Simulation summary

| formula | symmetry | system | method | remark | result |
|---|---|---|---|---|---|
| ZrCr₂O₈ | P-3m1 | - | r2SCAN+rVV10 | - | calculated Eg^dir 2.43 eV |
| Cu6FeTiSe8 | P-42m | - | r²SCAN | - | E_f -0.47 eV per atom |
| P₄N₃Cl₁₁ | R3 | - | derived from HSE06, and from the study of self-trapping (r2SCAN+rVV10, with the carrier's self-interaction removed), with any spin-orbit correction | - | calculated bandgap with any SOC correction, minus the depth of the hole polaron level 2.01 eV |
| Cd₂TeSe | I-42d | (102) facet | r2SCAN+rVV10 | - | surface energy 0.42 J m⁻² |
| Ti3Te4 | C2/m | - | r²SCAN | - | largest atomic magnetic moment 1.30 μB; saturation magnetization 0.26 T; magnitude of the spin polarisation of the Fermi-level density of states 93 %; ferromagnetic stabilization energy relative to the lowest competing magnetic order 11 meV per magnetic atom |
| Ga₈InCd₁₆Ag₇S₃₂ | Cm | - | r2SCANh | - | calculated energy band gap 1.40 eV |
| Y₅Si₂Te₂ | Cmce | - | r²SCAN | - | E_f -1.15 eV per atom |
| La₃₁Ca | Pm-3m | - | r²SCAN | - | E_f 0.00 eV per atom |
| MgPbF₆ | R-3 | (01-15) facet | r2SCAN+rVV10 | may be polar | surface energy 1.37 J m⁻² |
| RhOsSc₂ | Fm-3m | (311) facet | r²SCAN | - | surface energy 2.31 J m⁻² |
| antifluorite Mg₂Si | - | copper in an interstitial position | r2SCAN, against HSE06's band edges | - | donor ionization energy ΔED from the conduction band edge 0.18 eV; distance of the deepest charge transition level from the closer band edge 0.18 eV |
| g-C3N4 | P-6m2 | no spin | r²SCAN | - | V/N 9.1 A^3/atom |
| CdAg₄Si₂S₇ | Cc | (11-1) facet | r²SCAN | - | surface energy 0.32 J m⁻² |
| La12Y11BiO24(O2)12 | Cm | (001) surface | r²SCAN | - | surface energy 0.86 J m⁻² |
| Ni₃O₅B | Pbam | (111) facet | r²SCAN | - | surface energy 1.31 J m⁻² |
| GaAsSe₃ | Cmc2₁ | (010) facet | r2SCAN+rVV10 | - | electron affinity (semilocal DFT) 4.83 eV; depth of the valence band maximum below the vacuum level in semilocal DFT 5.45 eV |
| Ni₇HgC₃₂O₃₂ | R3 | - | HSE | - | calculated energy band gap 4.21 eV |
| Zr₆N | P-3m1 | (11-21) facet | r²SCAN | - | work function φ 3.19 eV |
| Sn₄Fe₃ | C2/m | - | r²SCAN | - | largest atomic magnetic moment 2.66 μB; saturation magnetization 0.00 T; magnitude of the spin polarisation of the Fermi-level density of states 0.00 %; ferromagnetic stabilization energy relative to the lowest competing magnetic order -19 meV per magnetic atom |
| CdMgO₂ | R-3m | - | r2SCAN+rVV10 | - | theoretical density 6.33 g/cm³; ΔE vs. competing phases 59 meV/atom; energy of cohesion 4.32 eV per atom |
| Ti₃ScN | Pm-3m | (111) facet | r²SCAN | - | surface energy 1.72 J m⁻² |
| Cu₂Sr₃O₆ | I4/mmm | - | r²SCAN | - | net magnetization 0.00 Bohr magnetons per atom |
| CrBa₃O₆ | Cmc2₁ | carriers: electrons | HSE | - | me* (HSE06, lightest direction) 10.36 m_e; largest principal electron effective mass (HSE06) 27 m_e; assured conduction-band density of states effective mass at the HSE06 level 9.42 m_e; Nv*K* (electrons, HSE06) 0.9; assured HSE06 conduction-band complexity factor 0.9; smallest HSE06 direct gap between the first and second conduction bands near the band edge 0.00 eV |
| Ga₂ZnSiAs₄ | I-42m | (101) facet | r2SCAN+rVV10 | - | surface energy 1.09 J m⁻² |